Computed values

We ran PET-MAD-S 1.6 (machine-learned potential) on Ti2GaP (space group R-3m) and found that its min. optical phonon freq. at Γ (imag. as negative) is 168.0 cm^-1.
When Zn4S3Se (space group I4/mmm) is calculated with r2SCAN, the ΔHf is -0.64 eV atom⁻¹.
We ran r2SCAN on WAs2 (space group C2/m) (biaxial ε∥ = +0.5%, (001) plane) and found that its density of states within about 0.2 eV of the Fermi energy is 0.374 states/eV per atom, its strain energy is 0.835 meV atom⁻¹ and its half-trace of the in-plane stress tensor (compression negative) is 1.410 GPa.
We ran HSE06 on HfTiGe (space group I4/mmm) and found that its bulk modulus B0 is 143 GPa.
When LiAu (space group P4/nmm) (m/n superlattice, m = 2, n = 2) is calculated with PBEsol, the average volume per atom is 15.5 Å³/atom.
When Li2SiSe3 (space group Cc) is calculated with DD-r2SCANH+SOC, the calculated band gap Eg is 4.22 eV.
We ran r2SCAN on CsClF6 (space group R-3) (biaxial ε∥ = +1.6%, (0001) plane) (remark: without LO-TO splitting) and found that its highest-frequency Γ mode without LO–TO splitting is 580 cm^-1.
When Ti3Sn (space group Pm-3m) (biaxial ε∥ = +0.8%, (001) plane) is calculated with HSE06 (remark: without LO-TO splitting), the highest-frequency Γ mode without LO–TO splitting is 266 cm^-1.
We ran r2SCAN on SrAgZnSi2 (space group I-4m2) and found that its intrinsic resistivity at 300 K is 13.7 uOhm cm.
When In2Al2PSb3 (space group R3m) is calculated with GAM, the ΔHf is 0.21 eV atom⁻¹.
We ran PET-MAD-S 1.6 (machine-learned potential) on CaLu2Au3 (space group P4/mmm) and found that its isotropic shear modulus μ (Hill approximation) is 29.73 GPa, its Hill-averaged Young's modulus is 78.28 GPa, its single-crystal elastic constant C11 is 105.8 GPa, its single-crystal elastic constant C12 is 54.39 GPa, its single-crystal elastic constant C13 is 51.79 GPa and its single-crystal elastic constant C33 is 112.8 GPa.
When Sn2Ge2STeSe2 (space group Pm) is calculated with r2SCAN, the electron band mass is 0.25 m_e.